Computed values

RPBE gives grain-boundary diffusion of Nb along the Σ11 (113)[1-10] symmetric tilt boundary of fcc Rh (remark: the same calculation in r2SCAN missed its lab check) an energy of Nb in the substitutional position above its ground-state configuration there of 0.00 eV and an E(Nb_Rh + V_Rh pair) − E(most stable Nb state there) of 1.30 eV.
GGA-PBEsol predicts that interfacial diffusion of Nb at the Rh(111)/α-Al2O3(0001) coincidence interface with Al termination (3:1 lattice match, 30° rotation, strains of -2.2% and -2.2% in Al2O3) (remark: the same calculation in r2SCAN missed its lab check; an idealized interface; the cell's two interfaces act on each other across the thin layer) has an energy of Nb in the substitutional position above its ground-state configuration there of 0.00 eV.